Calculated properties

[r²SCAN+rVV10] slab model of the monoclinic HfO2 (110) surface (P21/c, free-standing, 8 cation layers), biaxial strain ε = -3%, bare surfaces (remark: this method missed its lab check): interlayer relaxation between cation layers 1 and 2 relative to the bulk (numbered from the surface, averaged over both faces) = -15.1 %, interlayer relaxation between cation layers 2 and 3 relative to the bulk (numbered from the surface, averaged over both faces) = 7.2 %, interlayer relaxation between cation layers 3 and 4 relative to the bulk (numbered from the surface, averaged over both faces) = -4.8 %, interlayer relaxation between cation layers 4 and 5 relative to the bulk (numbered from the surface, averaged over both faces) = 2.7 %
[r²SCAN+rVV10] slab model of the monoclinic ZrO2 (001) surface (P21/c, free-standing, 5 cation layers), bare surfaces (remark: this method missed its lab check): interlayer relaxation between cation layers 1 and 2 relative to the bulk (numbered from the surface, averaged over both faces) = 1.8 %, interlayer relaxation between cation layers 2 and 3 relative to the bulk (numbered from the surface, averaged over both faces) = 1.7 %
[r²SCAN+rVV10] a free-standing (011) film of 4 cation layers cut from polar orthorhombic (Pca21) Hf0.5Zr0.5O2, polar axis c, Hf and Zr in alternate planes, with 1 × (OH⁻ added on the positive face and H⁺ added on the negative face) per 37 Å² cell (remark: not checked against measurements): interlayer relaxation between cation layers 1 and 2 relative to the bulk (numbered from the positive polar surface) = -24.4 %, interlayer relaxation between cation layers 2 and 3 relative to the bulk (numbered from the positive polar surface) = 14.6 %, interlayer relaxation between cation layers 3 and 4 relative to the bulk (numbered from the positive polar surface) = -13.1 %